First-principles data

tetragonal CsRbCa2Bi2 (P4mm, #99), Cs_Rb^{0}, 24-atom supercell
functional: r2SCAN
mean outward relaxation of the nearest neighbours around the defect: 0.008 Å
maximum host-atom displacement: 0.048 Å